Within LAK on r²SCAN geometries, a Ga atom (bonded to 4 O; 3.83 Å from the defect) at an O vacancy holding two H (charge 0; as two H on metals; the missing O was bonded to 3 Zn; nearest metals Zn at 1.6 Å, Zn at 2.1 Å, Zn at 2.3 Å, Zn at 3.1 Å and In at 3.7 Å) in a-InGaZnO4 obtained at a quenching rate of 270 K ps⁻¹ (remark: such values missed their lab check; a learned potential made the glass) is found to have a ⁷¹Ga quadrupolar coupling constant C_Q of 11.9 MHz.